First-principles data

* alpha-cristobalite SiO$_2$ (101) surface carrying 4.9 × 10¹⁴ single silanols/cm², band of the O-H stretch of hydrogen-bonded OH bonded to Mo (one mode per cell) at the reacting site before the step O-MoCl3(OH)* + H2O → O-MoCl2(OH)2* + HCl (earlier: MoCl5 binds at O-H and loses Cl as HCl, then H2O replaces the grafted group's Cl with OH, releasing HCl), 1.6 nm² cell: r²SCAN+rVV10 mean length of the bonds involved in the stretch 1.001 Å, axial component of the bond's Cartesian interatomic force constant 32.3 eV/Å², length of the H···O hydrogen bond 1.63 Å
* β-Si$_3$N$_4$(0001) surface terminated with 6.0 NH$_2$ and 6.0 NH per nm², band of the antisymmetric N-H stretch of hydrogen-bonded NH2 bonded to Si (one mode per cell) at the reacting site after the step N-H* + Ru(EtCp)(dmpd) → N-Ru(EtCp)* + Hdmpd (dmpd = 2,4-dimethylpentadienyl), 1.5 nm² cell: rev-vdW-DF2 (remark: the product may have lower forms) mean length of the bonds involved in the stretch 1.021 Å